First-principles data

Compound  Symmetry  Method  Net moment [μB/atom]
IrRhMn  I4mm  r2SCAN  0.0
LiB6  F-43m  PBE  0.0
ordered Sr0.5Ca0.5CO3  Pmc21  r2SCAN  0.0
MnNiSrN2  Pmmn  r2SCAN  0.0